{"compound": "Ti", "space_group": "P6_3/mmc", "system": "freestanding 1.16-nm-thick (0001)-oriented thin film, 5-layer slab", "method": "PBEsol on rescaled r2SCAN geometries", "remark": "not checked against measurements", "energy per atom relative to the bulk crystal at 0 K [eV per atom]": 0.393, "excess energy normalized by the nominal surface area at 0 K [J m-2]": 2.16}
{"compound": "diffusion of the interstitial C along the coincidence interface of NiAl(110) with Ta-terminated WC-type TaN(0001)", "system": "matched at 13:20 surface cells, rotated by 16.1°, TaN strained by 1.5% and -0.6%", "method": "RPBE", "remark": "the same calculation in r2SCAN missed its lab check; an idealized interface", "ΔE_m ([001]) [eV]": 1.37, "ΔE_m ([1-10]) [eV]": 1.37, "lowest-direction migration energy relative to bulk [eV]": 0.97, "migration barrier in the easiest direction minus the bulk's, plus the segregation energy [eV]": -1.84}
{"compound": "single adatom of Co on Ru(0001) with one quarter of its top-layer sites taken by Pt", "method": "transition-state theory on PBEsol with r2SCAN+rVV10's prefactor", "remark": "not checked against measurements; the added element's arrangement is assumed", "hopping rate per path in the easiest direction at 25 °C [s⁻¹]": 47, "hopping rate per path in the easiest direction at 100 °C [s⁻¹]": 6700, "hopping rate per path in the easiest direction at 250 °C [s⁻¹]": 1.9e+06, "hopping rate per path in the easiest direction at 400 °C [s⁻¹]": 4.4e+07}
{"compound": "amorphous GaZnO_x (Ga/Zn = 1/1)", "system": "Zn atom (neighbours O at 1.93, 1.97, 2.23 and 2.35 Å; H at 1.66 Å; nearest metal Ga at 2.76 Å; 1.66 Å from the defect) at interstitial H (charge -1; as H on metal; nearest metals Zn at 1.7 Å, Ga at 1.8 Å, Zn at 2.6 Å, Ga at 2.7 Å and Zn at 2.7 Å)", "method": "HSE06 on r2SCAN geometries", "remark": "such values missed their lab check; a learned potential made the glass; usually not the lowest form at this charge", "C_Q (e²qQ/h) of ⁶⁷Zn [MHz]": -23.8, "quadrupolar asymmetry": 0.86}